Computed values

Q: What does GW (G₀W₀@r2SCAN) give for Al10Si2O19 (space group Pm)?
A: The calculated least direct gap is 7.56 eV, the quasiparticle weight at valence top is 0.81 and the quasiparticle weight at conduction bottom is 0.86.

Task: estimate the DFT (r2SCAN) result for BiMg₂InO₆ (space group R3, #146).
Answer: volume 11.8 Å³ per atom

Q: What does r2SCAN+rVV10 give for Ba₃Pd₂As₄ (space group C2/m, #12)?
A: The unscreened plasma energy of free electrons is 2.41 eV, the least unscreened plasma energy over polarisations is 1.24 eV, the lowest plasmon is 11.90 eV, the sunlight absorbed by an opaque piece is 60 %, the daylight through a 10 nm film is 34 % and the width of hyperbolic range is 0.09 eV.

Q: What does DFT (r2SCAN) give for MgAl₄ (space group Immm, #71)?
A: The bulk modulus is 74 GPa.